Computed values

Compound  Symmetry  System  Theory  Remark  Result
W2N3  P63/mmc  -  MS-PBEl  -  density of states within about 0.2 eV of the Fermi energy 0.371 states/eV per atom
Al$_{3}$NAs$_{2}$  #164  -  WC  -  density of states within about 0.2 eV of the Fermi energy 0.257 states/eV per atom
Pd$_{4}$Ge  #2  -  optPBE-vdW  doubtful: it includes the strain energy of another functional's geometry  formation energy per atom -0.28 eV per atom
Zn$_{2}$MgCl$_{6}$  #12  lattice parameters set to MgMn$_{2}$Cl$_{6}$ values  LDA  -  calculated energy gap 4.20 eV
CsTlHg2Sb2  P-3m1  -  r2SCAN  without LO-TO splitting  highest optical phonon frequency at Γ 128 cm^-1
SnAu$_{3}$Sr$_{4}$  #25  -  PET-OMat-S (machine-learned potential)  without LO-TO splitting  highest optical phonon frequency at Γ 139 cm^-1
In2HfSiO7  Cm  +1.6% uniaxial strain along [001], other dimensions held  evGW@r2SCAN  -  calculated energy gap 5.44 eV
InCu$_{4}$Li  #216  -  PET-OMat-S (machine-learned potential)  -  bulk modulus B$_{0}$ 86 GPa
Sc6PtTe2  P-62m  -  HISS+SOC  -  calculated energy gap 0.00 eV
Ca2CrP3  P-1  -  PBEsol+DMFT  -  largest screened d-shell local moment in the paramagnetic phase 0.636 μ_B; max. d-shell μ$_{inst}$ 2.076 μ_B; quasiparticle mass enhancement 1.484
Ir$_{3}$V  #139  -  PBEsol  -  bulk modulus B$_{0}$ 350 GPa
Co$_{8}$Ir$_{3}$Fe$_{3}$  #65  -1.5% uniaxial deformation along [010]  MACE-MPA-0 (machine-learned potential)  -  volume 12.0 A^3/atom
MnTa$_{3}$O$_{8}$  #8  -  PET-OMat-S (machine-learned potential)  not the ground state; without LO-TO splitting  highest optical phonon frequency at Γ 891 cm^-1
Mo$_{2}$WSe$_{4}$Te$_{2}$  #156  -  r2SCAN+D3(BJ)  -  m$_{e}$* 0.68 m_e
YLaO$_{3}$  #148  biaxially strained by +0.75% in the (11$\bar{2}$0) plane  PET-MAD-S 1.6 (machine-learned potential)  -  volume 16.1 A^3/atom
Pb3H4Br2  P-3m1  -  HSE06  -  calculated energy gap 0.81 eV
InMgRbTe$_{2}$  #67  -  LDA  -  volume 37.9 A^3/atom
Ni3P-type Ta$_{3}$Ge  -  -  PBEsol  -  bulk modulus B$_{0}$ 213 GPa
Mn$_{5}$C$_{3}$  #140  -  PBEsol  -  density of states within about 0.4 eV of the Fermi energy 0.953 states/eV per atom; arithmetic mean of the Voigt and Reuss shear moduli 158.2 GPa; isotropic Young's modulus in the Voigt–Reuss–Hill (VRH) scheme 416.5 GPa; c$_{11}$ 723.1 GPa; c$_{12}$ 238.2 GPa; c$_{13}$ 241.2 GPa
CdSrRb$_{2}$Sb$_{2}$  #115  -  HSE06  -  volume 39.4 A^3/atom
Nb$_{2}$Ta$_{5}$  #139  biaxially strained by -4.5% in the (001) plane  r2SCAN  -  strain component in the direction normal to (001) 5.977 %
Mg$_{2}$GeSe$_{4}$  #227  -  SevenNet-0 (machine-learned potential)  -  longitudinal acoustic velocity (polycrystalline average) 4.393 km/s; transverse acoustic velocity v$_{T}$ in polycrystalline form 1.994 km/s; elastic Debye temperature θ$_{D}$ 232.2 K
Cd$_{3}$Hg$_{2}$S$_{4}$Te  #160  -  SOGGA  -  volume 26.4 A^3/atom
Co2Ag2Cu  R3m  -  MACE-MPA-0 (machine-learned potential)  without LO-TO splitting  highest optical phonon frequency at Γ 209 cm^-1